Computed values

| Compound | Symmetry | Case | Theory | Remark | Shortest Sn–S separation, defect charge 0 [Å] | tin displacement from the lattice site in the 0 charge state [Å] |
|---|---|---|---|---|---|---|
| 2H-MoS₂ | P6₃/mmc, #194 | substitutional Sn impurity at the Mo site | r²SCAN+rVV10 | this charge state isn't settled | 2.52 | 0.04 |